{"compound": "In2GaAlS6", "space_group": "R3", "method": "GGA-PBE", "remark": "doubtful: it includes the strain energy of another functional's geometry", "heat of formation [eV/atom]": -0.64}
{"compound": "NiPtTi2Si4", "space_group": "Pm", "method": "MS2", "remark": "doubtful: it includes the strain energy of another functional's geometry", "heat of formation [eV/atom]": -0.36}
{"compound": "TaSiC2", "space_group": "P3m1", "method": "AM05", "remark": "doubtful: it includes the strain energy of another functional's geometry", "heat of formation [eV/atom]": 0.07}
{"compound": "wurtzite gallium monoarsenide", "method": "GGA-PBE", "heat of formation [eV/atom]": -0.36, "lab value": "GaAs (F-43m): formation enthalpy = -71 kJ/mol (298 K)"}
{"compound": "Li2MgSn", "space_group": "P4/mmm", "method": "GGA-PBE", "heat of formation [eV/atom]": -0.28}
{"compound": "Sc2AlLaO6", "space_group": "P3m1", "method": "SevenNet-l3i5 (machine-learned potential)", "heat of formation [eV/atom]": -3.03}
{"compound": "VHf3S8", "system": "atomically thin sheet", "method": "GGA-PBEsol", "heat of formation [eV/atom]": -1.37}
{"compound": "Ni2P2S3Se3", "space_group": "R3", "method": "SCAN", "remark": "doubtful: it includes the strain energy of another functional's geometry", "heat of formation [eV/atom]": -0.38}
{"compound": "ordered W0.25Mo0.75Te2", "space_group": "Imm2", "method": "rev-vdW-DF2", "heat of formation [eV/atom]": -0.21}
{"compound": "Ga2Al2PAs3", "space_group": "R3m", "method": "r²SCAN", "remark": "doubtful: it includes the strain energy of another functional's geometry", "heat of formation [eV/atom]": -0.57}
{"compound": "B2AsSb", "space_group": "P-4m2", "method": "SCAN", "heat of formation [eV/atom]": 0.20}
{"compound": "TaWAl10", "space_group": "P312", "method": "LAK", "remark": "doubtful: it includes the strain energy of another functional's geometry", "heat of formation [eV/atom]": -0.19}
{"compound": "Sn2C3Si3", "space_group": "P3m1", "method": "LDA", "heat of formation [eV/atom]": 1.24}
{"compound": "Sc2Ge2Se5", "space_group": "P-3m1", "method": "rev-vdW-DF2", "heat of formation [eV/atom]": -1.03}
{"compound": "Y3InC", "space_group": "Pm-3m", "method": "PET-MAD-S 1.6 (machine-learned potential)", "heat of formation [eV/atom]": -0.72}
{"compound": "zinc germanium dinitride", "space_group": "P-6m2", "method": "LDA", "heat of formation [eV/atom]": 0.46}
{"compound": "TaNbP2", "space_group": "Imm2", "method": "r²SCAN", "remark": "doubtful: it includes the strain energy of another functional's geometry", "heat of formation [eV/atom]": -1.07}
{"compound": "Hf4NiP", "space_group": "P4/mcc", "method": "GGA-PBE", "heat of formation [eV/atom]": -0.65}
{"compound": "MoWSn2Se8", "space_group": "Imm2", "method": "SevenNet-0 (machine-learned potential)", "remark": "doubtful: it includes the strain energy of another functional's geometry", "heat of formation [eV/atom]": -0.36}
{"compound": "NbTaSrLi2S7", "space_group": "Cmmm", "method": "MACE-MPA-0 (machine-learned potential)", "remark": "doubtful: it relaxed to a cell whose proportions differ from the given one's by over 8%", "heat of formation [eV/atom]": -1.11}
{"compound": "SnTiPb2O6", "space_group": "P4/mmm", "method": "SevenNet-0 (machine-learned potential)", "heat of formation [eV/atom]": -1.86}
{"compound": "AlGaNP", "space_group": "Pmc21", "method": "GGA-PBEsol", "heat of formation [eV/atom]": -0.61}
{"compound": "TaInSr2O6", "space_group": "P4/mmm", "method": "LDA", "remark": "doubtful: it includes the strain energy of another functional's geometry", "heat of formation [eV/atom]": -2.96}
{"compound": "InGa3PSb3", "space_group": "R3m", "method": "PET-OMAD-S (machine-learned potential)", "heat of formation [eV/atom]": -0.12}